Simulation summary

## 2H-WSe₂, pair made of niobium replacing tungsten and oxygen replacing selenium (Nb_W–O_Se), 2H polytype, at the measured lattice, charge -1, Cs symmetry, local vibrational mode: the 2nd highest of 5
HSE06 hybrid DFT results
vibrational frequency in the harmonic approximation: 502 cm^-1